formula; space group; system; functional; remark; result
reduced-density amorphous InGaZnO4 (ρ = 5.53 g cm⁻³); -; "Ga atom (with a share of the trapped electrons; neighbours O at 1.86, 1.91 and 1.91 Å; nearest metal Zn at 2.49 Å; 1.87 Å from the defect) at an O vacancy (charge 0; the missing O was bonded to 1 Ga and 2 Zn; nearest metals Zn at 1.7 Å, Ga at 1.9 Å, Zn at 2.5 Å, Zn at 3.3 Å and Ga at 3.8 Å)"; r2SCAN; "a learned potential made the glass; it may ionize in a larger cell"; number of s electrons gained within the atom's sphere on introducing the defect 0.10
H interstitial in amorphous Ga-Zn-O (Ga:Zn = 2:1); -; number of atoms: 168, sample index: 5, Fermi level: CBM, reference: ½H2; HSE06; "a learned potential made the glass; the activation energy is too high, to judge by measurements"; formation plus migration energy for long-range diffusion, from the lowest-energy site, charge state +1 0.99 eV
gaseous Mo(cyclo[NSiH2NHSiH2])Cl4; -; -; ωB97M-V//ωB97X-D3(BJ); -; multiplicity of the electronic ground state 2
reaction RhH(PF3)4(g) + Al(N(CH3)2)3(g) → RhAl(s) + 4 PF3(g) + 3 CH3NCH2(g) + 2 H2(g); -; -; CCSD(T) with measured sublimation enthalpies and rev-vdW-DF2's formation energy of the solid; -; reaction enthalpy ΔH at T = 298 K 3.85 eV
single Rh atom adsorbed on Ir(110); -; -; transition-state theory on PBEsol; the same calculation in r2SCAN+rVV10 missed its lab check on barriers; "hopping rate per path in the easiest direction at 25 °C 0.026 s⁻¹; hopping rate per path in the easiest direction at 100 °C 15 s⁻¹; hopping rate per path in the easiest direction at 250 °C 20000 s⁻¹; hopping rate per path in the easiest direction at 400 °C 1.1e+06 s⁻¹"
HF adsorbed on an amorphous SiO2 surface with 2.1 –OTMS and 2.1 OH per nm²; -; molecular adsorbate, areal density 0.69 nm⁻²; RPA+rSE@PBEsol//r2SCAN+rVV10; "not checked against measurements; distant slab atoms move, so it may depend on the cell's size; one small patch, and a learned potential made the glass; the surface is metastable, as it has a lower form"; adsorption energy E_ads (negative = exothermic) -0.54 eV
gas-phase reaction WF6 + SiCl(OSiH3)3 → WClF5 + SiF(OSiH3)3; -; "second reactant: a molecular model of a chloride; surface modeled: silica"; CCSD(T)//ωB97X-D3(BJ); not checked against measurements; enthalpy change of the reaction at 298 K -17.2 kJ mol⁻¹
unsupported (011) nanosheet comprising 5 cationic layers of m-HfO2 (P21/c); -; clean surface; r2SCAN+rVV10; not checked against measurements; "eff. coordination no., cation layer 1 from the higher-vacuum-level side 4.6; eff. coordination no., cation layer 2 from the higher-vacuum-level side 6.0; eff. coordination no., cation layer 3 from the higher-vacuum-level side 6.8; eff. coordination no., cation layer 4 from the higher-vacuum-level side 6.4; eff. coordination no., cation layer 5 from the higher-vacuum-level side 5.3"
the Si-terminated fluorite CoSi2(111) / C54 TiSi2(001) junction; -; listed from the bottom up, matched at 7:4 surface cells, strained by up to 2.3%, each crystal's close-packed rows turned from the last one's by 10°, with a the shortest axis and c the longest; PBEsol; "the same calculation in r2SCAN missed its lab check; an idealized interface"; adhesion energy of TiSi2 on CoSi2 2.63 J/m2
clean Mo(110); -; "(diisopropylamino)silane adsorbed on a full inhibitor layer of aniline (bound by aniline → C6H6N* + ½ H2; 2.6 per nm²), 1.54 nm² surface unit cell, gas-phase pressure of 10 Pa"; transition-state theory on r2SCAN+rVV10; "not checked against measurements; with estimated vibrations"; log10 θ_eq of the intact molecule at 250 °C, neglecting reactions -8.7
transition state in the aqueous cleavage of the Sn-O bond of Sn(OH)3-OSn(OH)2CH3 (a cluster model of a tin-oxo resist) by water; -; "3 further explicit waters, in pure water, hydrolysis; at this point: Sn-O breaks"; B3LYP-D4/C-PCM; -; "Sn–O(leaving group) distance 3.135 angstrom; abs(ν_imag) 83 cm-1"
single gas-phase pair of neutral Al and Hg atoms; -; most stable electronic state found, E = 0 for the dissociated atoms; scalar-relativistic CCSD(T); not checked against measurements; "pair potential V(r) at r = 2 Å 1.994 eV; pair potential V(r) at r = 2.2 Å 0.675 eV; pair potential V(r) at r = 2.4 Å 0.113 eV; pair potential V(r) at r = 2.6 Å -0.111 eV"
clean (100) surface of silicon with p(2×2) ordering of buckled dimers; -; C atom (bonded to H and 2 C) of intact adsorbed acetylacetone (enol), surface concentration Γ = 0.85 nm⁻²; PBEsol ΔSCF on r2SCAN+rVV10 geometries; at best metastable, as a reacted form is lower; E_B(C 1s) (adsorbate-free surface E_vac = 0, calibrated to one experimental line) 289.07 eV
Hf0.5Zr0.5O2 in the polar orthorhombic Pca2_1 structure with Ga replacing 6.25% and Sc replacing 6.25% of the cations, charge-balanced by vacancies on 3.12% of the O sites; -; cell and ions relaxed to zero stress, single Hf14Zr14Ga2Sc2O62 SQS cell; PBEsol; "not checked against measurements; a more distorted form of the stress-free polar phase is lower"; "a-axis lattice parameter 5.234 angstrom; b 5.032 angstrom; unit-cell edge c 5.057 angstrom"
amorphous multicomponent oxide with In, Ga and Zn cations in a mole ratio of 3:1:2; -; "In atom (bonded to 6 O; 3.01 Å from the defect) at interstitial H (charge -1; as H on metal; nearest metals In at 1.8 Å, In at 2.0 Å, In at 2.8 Å, In at 3.0 Å and In at 3.4 Å)"; HSE06 on r2SCAN geometries; "such values missed their lab check, which had only other elements; a learned potential made the glass; usually not the lowest form at this charge; includes a lasting rearrangement of the glass"; nuclear quadrupole interaction constant C_Q(¹¹⁵In) 181 MHz
amorphous In-Ga-Zn oxide (In:Ga:Zn = 4:2:3); -; Ga atom (bonded to 5 O at 1.87 to 2.00 Å), defect-free, quenched sample 1; r2SCAN with semicore states; "such values missed their lab check; a learned potential made the glass"; ⁷¹Ga NMR quadrupolar coupling parameter C_Q 13.9 MHz
SiO2 on Si0.5Ge0.5(001) pseudomorphic to Si; -; "O atom (bonded to 2 Si at 1.60 Å with an angle of 164°; 5.5 Å from the defect's centre; 3.6 Å into the amorphous SiO2 from the interface) at interstitial H (charge +1; 4.8 Å into the amorphous SiO2 from the interface) in a stack"; r2SCAN ΔSCF on HSE06 geometries; "atoms' shifts narrowly missed their lab check; one small model of the interface; the alloy is an ordered stand-in"; O 1s core-level shift (CLS) referenced to the same atom in the defect-free cell 0.52 eV
Al3Sc; Pm-3m; Mn on Sc's site at the superlattice intrinsic stacking fault on (111), with a shift of 1/3[-1-12]; r2SCAN; "not checked against measurements; the reference site may not be converged"; "ΔE_seg (site adjacent to the fault plane, nearest position, negative = segregation favored) -0.182 eV; Δγ per 1% of sites (dilute random solution estimate) -2.7 mJ/m²"
adlayer of dmbd on Ru/Si-terminated CsCl-type RuSi(110); -; 0.97 nm² cell, dmbd: 2,3-dimethylbutadiene; optB88-vdW//rev-vdW-DF2; "not checked against measurements; a forced packing, past saturation"; average chemisorption or physisorption energy per adsorbate at 4.1 per nm², negative if bound -0.26 eV
amorphous multicomponent oxide with In, Ga and Zn cations in a mole ratio of 1:1:4; -; "O atom (bonded to 1 In and 3 Zn; 3.17 Å from the defect) at an O vacancy holding one H (charge -1; as H on metal; the missing O was bonded to 1 In, 1 Ga and 2 Zn; nearest metals Zn at 1.6 Å, In at 1.6 Å, Zn at 2.1 Å, Zn at 2.4 Å and Ga at 2.9 Å)"; LAK on r2SCAN geometries; "such values missed their lab check; a learned potential made the glass; it may ionize in a larger cell; metals trap two of the electrons, and in HSE06 such forms are almost never as stable as charge +1"; ¹⁷O quadrupolar coupling constant C_Q 2.84 MHz
AuAl; P21/m, No. 11; Au interstitial (Au_{i}), Au-Al split interstitial on the Al site, lowest-energy configuration found, cell with β = 92°; PBEsol + dilute-defect thermodynamics; not checked against measurements; "apparent defect formation energy at 300 °C, stoichiometric composition 1.79 eV; effective formation energy at 300 °C with 0.2 at.% excess Al 2.27 eV; effective formation energy at 300 °C with 0.2 at.% excess Au 1.30 eV"
clean Ru(0001); -; MoO2Br2 adsorbed, simulation cell cross-section 1.01 nm²; RPBE//r2SCAN+rVV10; "not checked against measurements; the adsorbed molecule has a nearly broken bond"; molecular ΔE_ads (negative for binding) -1.62 eV
CH2NH2(ads) → CHNH2(ads) + H(ads) on Si-terminated IrSi(011) (axes b < a < c); -; -; rev-vdW-DF2; this method missed its lab check; energy barrier for the surface reaction from the adsorbed initial state 0.78 eV
the reaction Al(N(CH3)2)* + H* → Al* + HN(CH3)2* on Al/Co-terminated CoAl(110); -; -; RPBE//rev-vdW-DF2; "the saddle is only one stage's, and another may be higher; DFT didn't follow the whole path"; activation energy relative to the separately adsorbed reactants 1.77 eV
RuAl bicrystal (CsCl structure type) with Ru atoms replaced by S at its Σ9 (221)[1-10] symmetric tilt boundary; -; areal solute density 3.75 atoms/nm²; LAK + Landauer transport; "the same calculation in r2SCAN missed its lab check on pure metals' clean boundaries; the solute changed the boundary's structure; may not be converged"; "excess specific resistance relative to the clean boundary 0.97 fΩ m²; ASR (area-specific resistance) 1.87 fΩ m²; mean reflection coefficient for electrons 72.0 %; area-normalised Landauer conductance, G/A 0.3851 ×10¹⁵ S/m²"
overlayer of CHC on the Si-terminated hexagonal MoSi2(10-11) surface; -; cell cross-section 1.07 nm^2; rev-vdW-DF2; -; "eΦ at an adsorbate coverage of 0.9 per nm² 4.96 eV; q_Bader per adsorbate (average, 0.9 nm⁻²) -2.31 e; eΦ at an adsorbate coverage of 1.9 per nm² 4.89 eV; q_Bader per adsorbate (average, 1.9 nm⁻²) -2.33 e; eΦ at an adsorbate coverage of 2.8 per nm² 4.66 eV; q_Bader per adsorbate (average, 2.8 nm⁻²) -2.49 e"
HCOO on Rh(111) with 6.0 preadsorbed Cl atoms per nm²; -; cell cross-section 1.01 nm^2; rev-vdW-DF2; -; "net adsorbate charge (Bader partitioning of the electron density) -0.49 e; change in surface work function after adsorption -0.10 eV; largest harmonic frequency of the adsorbed species 2952 cm-1"
Si solute atom at the Σ3 (112) symmetric tilt grain boundary about [1-10] in fcc Cu; -; optimal segregation site, A = 0.63 nm² per solute atom; r2SCAN; -; "shortest Si–Cu interatomic distance involving the solute 2.40 angstrom; Bader charge of the Si solute 0.16 e; V_Voronoi of the Si solute 10.8 Å3"
reaction Ni(iPr-amd)2* + H* → Ni(iPr-amd)* + HiPr-amd* on Ni/Si-terminated NiSi(111); -; HiPr-amd: N,N'-diisopropylacetamidine, iPr-amd: N,N'-diisopropylacetamidinate; RPBE//rev-vdW-DF2; "the path may rise further; the barrier may be far too high, as the path may not begin at the reactant's lowest pose; only an estimate, as no saddle converged"; activation energy relative to the separately adsorbed reactants 1.86 eV
unsupported (111) nanosheet comprising 5 cationic layers of m-ZrO2 (P21/c); -; H2O coverage of 5 per 49 Å² on each side; r2SCAN on r2SCAN+rVV10 geometries; the same calculation in r2SCAN+rVV10 missed its lab check; "E_surf (mean of both faces, relative to the crystal and free H2O at 0 K) -0.44 J/m2; reaction energy per H2O taken up by the bare film (negative if exothermic) -1.097 eV"
a-HfO2-coated a-InGaZn4O7; -; "O atom (bonded to 1 Ga at 1.85 Å, 1 Zn at 1.96 Å and 1 In at 2.17 Å; 2.3 Å into the amorphous InGaZn4O7 from the interface) in a stack"; r2SCAN ΔSCF on HSE06 geometries; "atoms' shifts narrowly missed their lab check; one small model of the interface"; E_B − ⟨E_B⟩ for O 1s (average taken inside the amorphous InGaZn4O7) 0.04 eV
gaseous SiF(NH3)⁻; -; in loosely held pieces, anion of: amminefluorosilicon; ωB97M-V//ωB97X-D3(BJ); -; 2S+1 (ground state) 3